| compound | symmetry | functional | remark | result |
|---|---|---|---|---|
| Sr$_2$Ge(001) (Pnma)/RuGa$_2$(010) (Fddd) heterojunction | - | r2SCAN+rVV10 with HSE06 band edges | - | E$_v$(film) - E$_v$(substrate) -0.488 eV; E$_c$(film) - E$_c$(substrate) -0.294 eV |
| Cm ScAl3N4(010) [wurtzite (11-20)] on R-3m Bi2Te3(0001) | - | r2SCAN+rVV10 | - | work of separation per unit area 0.433 J/m2; smallest cross-interface atomic separation 2.90 Å; interface dipole barrier -0.0415 eV |
| Be/InAlP$_2$(001) interface | - | r²SCAN | - | γ$_{int}$ 1.43 J/m2 |
| TiSi$_2$(001) (Fddd)/CdS(0001)A (P6$_3$mc) | - | r2SCAN+rVV10 with HSE06 band edges | this method failed a lab check: a barrier's change between two metals on one substrate | electron barrier height 0.252 eV; hole barrier height 1.94 eV |
| BN(0001) (P6$_3$/mmc) with a MgGeP$_2$(101) (I$\bar{4}$2d) overlayer | - | r2SCAN+rVV10 | - | work of separation per unit area 0.355 J/m2; smallest cross-interface atomic separation 2.66 Å; interface dipole barrier 0.980 eV |
| Ga$_2$O$_3$(100) (C2/m) with a MgSiAs$_2$(101) (I$\bar{4}$2d) overlayer, coincidence cell 2 | - | r2SCAN+rVV10 | - | work of separation per unit area 0.617 J/m2; smallest cross-interface atomic separation 2.00 Å; interface dipole barrier 0.522 eV |
| P6/mmm ThNi2(10-10) on Immm Li2PdO2(001) | - | r2SCAN+rVV10 | this method failed a lab check: work of separation | work of separation per unit area 2.18 J/m2 |
| ZnAl$_2$Se$_4$(100) (I$\bar{4}$) with a MoO$_2$(001) (P4$_2$/mnm) overlayer | - | r2SCAN+rVV10 | this method failed a lab check: work of separation | work of separation per unit area 0.289 J/m2 |
| bilayer Pd3Pb2Te2 | - | r2SCAN+rVV10 | - | separation energy per unit area 0.568 J/m2; interfacial shear stiffness 30.6 GPa/nm; interlayer gap measured between outermost atom centers 2.28 Å |
| SnF$_3$(111) (Fm$\bar{3}$m) with an YSi$_2$(10$\bar{1}$1) (P6/mmm) overlayer | - | r2SCAN+rVV10 | this method failed a lab check: work of separation | work of separation per unit area 0.751 J/m2 |
| CuInW2O8 | C2/c | TASK | - | calculated band gap E$_g$ 0.90 eV |
| P63/mmc MgMoN2(0001) on I-42d CuInSe2(103), fit 2 | - | r2SCAN+rVV10 | - | work of separation per unit area 1.85 J/m2; smallest cross-interface atomic separation 2.16 Å; interface dipole barrier -2.12 eV |